Calculations on a surface Zr atom (bonded to 6 O, and to C of the adsorbate; 1.6 Å below the adsorbate-free surface's top heavy atom) beside intact adsorbed CO on hydroxylated monoclinic ZrO₂(1̄11) surface (4.5 bridging OH/nm²) (0.75 nm⁻² coverage) with HSE06 ΔSCF on r²SCAN+rVV10 geometries (remark: its lab check passed, but had no case like this; less sure for a transition metal in a compound) yield a core-level Zr 3d5/2 binding-energy shift (relative to the substrate's own line) of -0.23 eV.
With HSE06 ΔSCF on r²SCAN+rVV10 geometries, we obtain for a Zr atom (in C8H26N4Zr; bonded to 4 N, and to 2 O of the surface) of reacted Zr(NMe2)4 (turned into C8H26N4Zr (with H2 from the slab, on O)) on hydroxylated anatase TiO2(001), with 4.7 terminal OH per nm² (coverage 0.78 per nm²) (remark: not checked against measurements; the real surface's full reconstruction is left out; other products may be lower; less sure for a transition metal in a compound) a core-level Zr 3d5/2 binding-energy shift (relative to Zr bonded to 4 N in gaseous Zr(NMe2)4) of 1.41 eV.
Calculations on a Zr atom (in C7H12NOZr; bonded to O, N and 5 C, and to 3 O of the surface) of the adsorbed product of the step O-Zr(C5H5)(NMe2)2* + H2O → O-Zr(C5H5)(NMe2)(OH)* + HNMe2 (earlier: ZrCp(NMe2)3 binds at O-H and loses NMe2 as HNMe2) on hydroxylated hexagonal La₂O₃(0001) (10.0 OH/nm²) (0.83 nm⁻² coverage) with r²SCAN ΔSCF on r²SCAN+rVV10 geometries (remark: not checked against measurements; one of several forms of this termination; the surface is metastable, as it has a lower form; the product may have lower forms; a little less sure, as it converged slowly; less sure for a transition metal in a compound) yield a core-level Zr 3d5/2 binding-energy shift (relative to Zr bonded to 3 N and 5 C in gaseous ZrCp(NMe2)3) of -0.76 eV and a final-state (screening) part of the Zr 3d5/2 shift (relative to Zr bonded to 3 N and 5 C in gaseous ZrCp(NMe2)3) of -0.65 eV.
Calculations on a Zr atom (bonded to 3 N and 5 C, and to Si and Ni of the surface) of intact adsorbed ZrCp(NMe2)3 on pristine (010) facet of Pnma NiSi (smallest lattice constant b) (0.44 nm⁻² coverage) with RPBE ΔSCF on r²SCAN+rVV10 geometries (remark: not checked against measurements; the thin slab distorts; the surface is metastable, as it has a lower form; partly dissociated, with a bond stretched by over 18%; less sure for a transition metal in a compound) yield a core-level Zr 3d5/2 binding-energy shift (relative to Zr bonded to 3 N and 5 C in gaseous ZrCp(NMe2)3, after adding the adsorbate-free surface's work function) of 0.00 eV.
With r²SCAN ΔSCF on r²SCAN+rVV10 geometries, we obtain for a Zr atom (bonded to 4 N, and to Cu of the surface) of intact adsorbed Zr(NEtMe)4 on clean (111) surface of copper (0.67 nm⁻² coverage) (remark: not checked against measurements; less sure for a transition metal in a compound) a core-level Zr 3d5/2 binding-energy shift (relative to Zr bonded to 4 N in gaseous Zr(NEtMe)4, after adding the adsorbate-free surface's work function) of 0.22 eV, an initial-state part of the Zr 3d5/2 shift (relative to Zr bonded to 4 N in gaseous Zr(NEtMe)4, after adding the adsorbate-free surface's work function) of 2.10 eV and a final-state (screening) part of the Zr 3d5/2 shift (relative to Zr bonded to 4 N in gaseous Zr(NEtMe)4, after adding the adsorbate-free surface's work function) of -1.88 eV.